Calculated properties

crystal; space group; functional; result
Ta7BiO19; P6_322, hexagonal; r2SCAN; "refractive indices for light polarised (across c) 2.320; refractive indices for light polarised (along c) 2.366"
MgScO4B; Pmc2_1, orthorhombic; r2SCAN; "refractive indices for light polarised (along a) 1.794; refractive indices for light polarised (along b) 1.860; refractive indices for light polarised (along c) 1.796"